- orthorhombic La₂Fe₄AsPN₂ [No. 38], spins ferromagnetic: DFT-HSE06 (remark: doubtful: it relaxed to a cell whose proportions differ from the given one's by over 8%) net moment 1.39 μB per atom